Simulation summary

PBEsol gives the band of the S-H stretch of weakly hydrogen-bonded SH bonded to Ge (2 modes per cell) at the reacting site before the step S-H* + MoO2Cl2 → S-MoO2Cl* + HCl on Ge(100)-(2×1) surface made up of H–Ge–Ge–SH dimers with all SH groups on one side of the row (supercell cross-section 1.3 nm²) (remark: not checked against measurements) an infrared intensity (per cell, field normal to the surface) of 0.2 km/mol.
ωB97M-V/C-PCM//B3LYP-D4 predicts that the aqueous cleavage of the Si-Si bond of SiHF-Si on an edge of a ten-atom cage cut from silicon and capped with H, as on a (100) face (a cluster model of silicon) by acid hydrolysis with H3O⁺ (3 extra explicit H2O, [etchant] = 1 M, associative pathway) (remark: this method missed its lab check; the change with temperature is unreliable; probably too high, as the hydronium must stay beside the bond) has a log10 of the Eyring rate per bond in s⁻¹ (80 °C, 1 mol/L of etchant) of -16.0 and a log10 of the Eyring rate per bond in s⁻¹ (160 °C, 1 mol/L of etchant) of -12.8.
LC-ωPBE-D3(BJ)/SMD//B3LYP-D4 with no outer waters predicts that the aqueous conversion of [HfF4(H2O)4] (dodecahedral, singlet) to [HfF4(H2O)3] (capped trigonal prismatic, singlet) (balanced with H2O(l)) (remark: not checked against measurements) has a standard Gibbs energy change at 25 °C of -18.8 kJ/mol.
r2SCAN predicts that an O atom (bonded to 1 Ga and 3 Zn; 2.64 Å from the defect) at interstitial H (charge +1; as a hydroxyl; nearest metals Ga at 2.2 Å, Ga at 2.4 Å, Zn at 2.5 Å, Zn at 2.7 Å and Zn at 2.9 Å) in Ga-Zn-O in the amorphous phase (Ga:Zn at. ratio 1:2) (remark: such values missed their lab check; a learned potential made the glass) has a quadrupole coupling C_Q of ¹⁷O of -3.15 MHz and a field-gradient asymmetry η of 0.40.
PBEsol ΔSCF on r2SCAN+rVV10 geometries gives a C atom (bonded to 3 H and C; one of 3 alike) of intact adsorbed (3-aminopropyl)triethoxysilane on a-Al₂O₃ with OH coverage of 7.2 nm⁻² (coverage 0.45 × 10¹⁴ cm⁻²) (remark: not checked against measurements; one small patch, and a learned potential made the glass; the surface is metastable, as it has a lower form) a core-level C 1s binding-energy shift (relative to C bonded to 3 H and C in gaseous APTES) of -0.04 eV.
HSE06 gives the Pt_Si–Zn_Si complex in Si-I (charge -1, spin 1/2, about Cs symmetry, nucleus: Pt with 3 Si at 2.32 to 2.34 Å and 1 Zn at 2.54 Å, part of the defect and with the most spin) (remark: transition-metal guests' couplings missed their lab check; sensitive to the k-mesh; rough, as it's sensitive to the k-mesh; the orbital term is left out, and may be large) an axial ¹⁹⁵Pt hyperfine coupling b (A∥ = a + 2b) of 260 MHz.
r2SCAN gives Mg in place of Si at the WSi₂(110) (tetragonal) / TiN(111) (Ti-terminated) coincidence interface (most compressed Si site, solute density 1/0.71 nm⁻², coincidence cell 4:9, twist 0.2°, ε(TiN) = 1.2%, 0.4%) (remark: not checked against measurements; an idealized interface, with no sites tried inside the TiN) a segregation energy from a substitutional site in bulk WSi2 (negative if bound) of 0.61 eV.
r2SCAN+rVV10 predicts that a free-standing (0001) film of 6 cation layers cut from wurtzite (P63mc) GaN (2×2 cell, with 2 × (NH2⁻ added on the positive face and H⁺ added on the negative face) per 35 Å² cell) (remark: not checked against measurements) has a mean cation Bader charge in cation layer 1 (counted from the polarization's positive face) of 1.59 e, a mean cation Bader charge in cation layer 2 (counted from the polarization's positive face) of 1.61 e, a mean cation Bader charge in cation layer 3 (counted from the polarization's positive face) of 1.63 e, a mean cation Bader charge in cation layer 4 (counted from the polarization's positive face) of 1.63 e, a mean cation Bader charge in cation layer 5 (counted from the polarization's positive face) of 1.63 e and a mean cation Bader charge in cation layer 6 (counted from the polarization's positive face) of 1.64 e.